Task: estimate the rev-vdW-DF2 result for Zn 4-mer on Si(111) with a complete CH3 termination of one CH3 on every top Si atom (no reaction with the surface) (remark: the same calculation in r2SCAN+rVV10 missed its lab check).
Answer: energy of the heaped or upright form less the flat-lying form -0.30 eV

Task: estimate the r²SCAN ΔSCF on r²SCAN+rVV10 geometries result for an N atom (bonded to 2 C and Hf; one of 4 alike) of intact adsorbed Hf(NMe2)4 on β-Si3N4(10-10) (4.5 NH2/nm², 4.5 NH/nm²) (at a coverage of 0.76/nm²) (remark: not checked against measurements).
Answer: core-level N 1s binding-energy shift (relative to N bonded to 2 C and Hf in gaseous Hf(NMe2)4) -2.09 eV, initial-state part of the N 1s shift (relative to N bonded to 2 C and Hf in gaseous Hf(NMe2)4) -1.33 eV and final-state (screening) part of the N 1s shift (relative to N bonded to 2 C and Hf in gaseous Hf(NMe2)4) -0.76 eV

Q: What does DFT (r2SCAN) give for an In atom (with a share of the trapped electrons; neighbours O at 2.24, 2.25, 2.30 and 2.33 Å; nearest metal In at 3.01 Å; 1.65 Å from the defect) at an O vacancy (charge 0; the missing O was bonded to 3 In and 1 Ga; nearest metals In at 1.7 Å, In at 2.0 Å, Ga at 2.4 Å, In at 2.7 Å and In at 3.6 Å) in amorphous indium-gallium oxide (3:1 In:Ga) (remark: a learned potential made the glass)?
A: The gain of s electrons in the atom's sphere (relative to the same atom without the defect) is 0.18.

Q: What does r²SCAN molecular dynamics give for one impact of a neutral 75 eV Ar atom on fluorinated monoclinic HfO2(-111) with 18.3 × 10¹⁴ F atoms/cm² (incidence 0° from the normal, target 0.1 Å from the outermost atom, F, straight path 0.08 Å from F elevated 1.8 Å above the top and 0.69 Å from Hf at the top, T_slab = 0 K, depth counted down from the host's highest atom, negative above) (remark: one trajectory, not a mean)?
A: The distance from the projectile to its nearest atom (at 56.8 fs) is 2.58 Å, the distance from the projectile to its nearest atom (at 98.3 fs) is 2.78 Å, the distance from the projectile to its nearest atom (at 139.5 fs) is 2.98 Å and the distance from the projectile to its nearest atom (at 181.9 fs) is 3.36 Å.

Q: What does HSE06 on r²SCAN geometries give for a Zn atom (bonded to 4 O; 3.49 Å from the defect) at an O vacancy holding one H (charge +1; as H on metal; the missing O was bonded to 4 Zn; nearest metals Zn at 1.9 Å, Zn at 2.0 Å, Zn at 2.1 Å, Zn at 2.7 Å and Zn at 3.4 Å) in amorphous indium-zinc oxide (1:3 In:Zn) (remark: such values missed their lab check; a learned potential made the glass)?
A: The quadrupole coupling C_Q of ⁶⁷Zn is -20.1 MHz.

Q: What does r²SCAN ΔSCF give for an Al atom (bonded to 1 O at 1.87 Å and 7 Ti at 2.74 to 3.10 Å; 3.2 Å from the defect's centre; in the electrode's outer plane) at La on Ti's site (0.5 Å outside the electrode's outer plane) in a stack of monoclinic HfO2(001) between Ti3AlC(001) electrodes (remark: atoms' shifts narrowly missed their lab check; one small model of the interface; atoms move off their sites; the stack's own moments are left out; the frozen core made Al's shifts 12% off in test molecules)?
A: The core-level Al 2p binding-energy shift (relative to the same atom without the defect) is -0.23 eV.

Q: What does r²SCAN on r²SCAN+rVV10 geometries give for a C atom (in C7H10NZr; bonded to H, 2 C and Zr; one of 5 alike) of the adsorbed product of the step O-Zr(C5H5)(NMe2)2* → O-Zr(C5H5)(NMeCH2)* + HNMe2 (earlier: ZrCp(NMe2)3 binds at O-H and loses NMe2 as HNMe2) on hydroxylated (-111) surface of monoclinic ZrO2 with 4.5 bridging OH groups per nm² (at a coverage of 0.75/nm²) (remark: the product may have lower forms)?
A: The Bader charge of C (ground state) is -0.13 e, the Bader charge of C (with the core hole, counting its charge) is -1.28 e, the adsorbate's gain of Bader electrons with the core hole (which overstates the charge transfer) is 0.18 and the range of the initial-state C 1s shifts over the like atoms (highest less lowest) is 0.11 eV.

Task: estimate the r²SCAN with HSE06 band edges result for a Ca(In) center in hexagonal indium mononitride (using elemental reference phases for the atomic chemical potentials) (remark: an unsure finite-size correction; not checked against measurements).
Answer: formation energy with Fermi level in mid gap 0.15 eV and most stable charge with Fermi level in mid gap -1 e